DFT results

We ran r2SCAN+U on Bi2FeO6 (P321) and found that its modulus of rigidity (G) is 61 GPa and its Young's modulus is 161 GPa. When TiWRe (Cmcm) is calculated with DFT (r2SCAN), the modulus of rigidity (G) is 137 GPa and the Young's modulus is 349 GPa. We ran r2SCAN+rVV10 on InSbSe (P-3m1) and found that its modulus of rigidity (G) is 15 GPa and its Young's modulus is 37 GPa. We ran DFT (r2SCAN) on BaPdSn3 (I4mm) and found that its modulus of rigidity (G) is 28 GPa and its Young's modulus is 72 GPa.